First-principles data

compound; system; functional; remark; Bader effective charge of aluminum in the ground state [e]; net Bader charge of the core-ionized aluminum atom, core-hole charge included [e]
bare (0001) surface of α-Al2O3; "surface Al atom (bonded to 3 O, and to O of the adsorbate; 0.4 Å above the adsorbate-free surface's top heavy atom) beside reacted hexafluoroacetylacetone (enol) (split into C5HF6O2 (on Al) and H (on O)), coverage 0.73 per nm²"; r²SCAN on r²SCAN+rVV10 geometries; other products may be lower; 2.49; 2.98